DFT results

compound	space group	method	calculated G₀W₀ quasiparticle band gap [eV]
bismuthyl nitrate	Aem2	G0W0 from r2SCAN	5.14